hydroxylated m-HfO2(-111) slab with 2.3 singly coordinated and 2.3 bridge-bonded OH groups per nm² of surface, surface Hf atom (bonded to 6 O, and to O of the adsorbate; 1.8 Å below the adsorbate-free surface's top heavy atom; one of 2 alike) beside reacted CO2 (turned into CHO3 (with OH from the slab, on Hf)), surface concentration Γ = 0.76 nm⁻² by r²SCAN ΔSCF on r²SCAN+rVV10 geometries (remark: its lab check passed, but had no case like this; its calibration, in a metal, may not carry over; other products may be lower; less sure for a transition metal in a compound) => core-level Hf 4f7/2 binding energy (from the vacuum level of the adsorbate-free surface, calibrated to one measured line) 21.44 eV
dehydrated amorphous SiO2 with strained, exposed Si sites and 1.4 free OH/nm², Hf atom (in F2Hf; bonded to 2 F, and to 3 O of the surface) of reacted HfF4 (split into F2Hf (on O) and 2 × F (on Si)), surface concentration Γ = 0.69 nm⁻² by PBEsol ΔSCF on r²SCAN+rVV10 geometries (remark: its lab check passed, but had no case like this; one small patch, and a learned potential made the glass; the surface is metastable, as it has a lower form; its calibration, in a metal, may not carry over; other products may be lower; less sure for a transition metal in a compound) => core-level Hf 4f7/2 binding energy (from the vacuum level of the adsorbate-free surface, calibrated to one measured line) 22.77 eV